Simulation summary

In3Al2P4Sb (Cm), neutral In vacancy (site 3 of 3), 30-atom cell, from the pure elements by HSE06 (remark: doubtful: it includes the strain energy of another functional's geometry) -> defect formation enthalpy ΔH_f 4.76 eV
CrTiTaC3 (Cm), neutral Ta vacancy (site 1 of 2), 24-atom cell, from the pure elements by LDA (remark: doubtful: it includes the strain energy of another functional's geometry) -> defect formation enthalpy ΔH_f 6.02 eV
strontium zinc aluminum silicide Sr4Zn2AlSi5 (No. 187), point defect Sr_i×, supercell size: 36 atoms, reference: pure elements by r2SCAN -> defect formation enthalpy ΔH_f 2.51 eV
Hf2Pd2Cu2InGa (P-4m2), neutral Ga vacancy, 32-atom cell, from the pure elements by HSE06 (remark: doubtful: it includes the strain energy of another functional's geometry) -> defect formation enthalpy ΔH_f 3.16 eV
SrPt2Zn3 (P6/mmm), neutral O interstitial, 36-atom cell, from the pure elements by BEEF-vdW (remark: doubtful: it includes the strain energy of another functional's geometry) -> defect formation enthalpy ΔH_f -2.77 eV
chromium titanium hafnium nitride CrTiHfN3 (No. 156), point defect V_Ti×, supercell size: 24 atoms, reference: pure elements by r2SCAN (remark: not the ground state) -> defect formation enthalpy ΔH_f 2.78 eV
In6P2As3Sb (No. 156), point defect V_In× (site 4 of 6), supercell size: 36 atoms, reference: pure elements by r2SCAN+SOC (remark: doubtful: it includes the strain energy of another functional's geometry) -> defect formation enthalpy ΔH_f 0.22 eV
PtNiCu2 (I4/mmm), neutral Cu vacancy, 32-atom cell, from the pure elements by PBEsol -> defect formation enthalpy ΔH_f 1.64 eV
La2VIr4Si3 (P-4m2), neutral Ir vacancy (site 2 of 3), 30-atom cell, from the pure elements by r2SCAN -> defect formation enthalpy ΔH_f 2.72 eV
VMoIr6 intermetallic (No. 187), point defect Mo_Ir× (site 2 of 2), supercell size: 24 atoms, reference: pure elements by r2SCAN -> defect formation enthalpy ΔH_f 0.50 eV
RbAuI4O12 (No. 1), point defect V_O× (site 6 of 6), supercell size: 36 atoms, reference: pure elements by MACE-MPA-0+D3(BJ) (machine-learned potential) -> defect formation enthalpy ΔH_f 1.29 eV
In3Ga3P2As4 (No. 156), point defect V_In× (next to 1 As and 3 P), supercell size: 48 atoms, reference: pure elements by PET-OMat-S (machine-learned potential) -> defect formation enthalpy ΔH_f 3.45 eV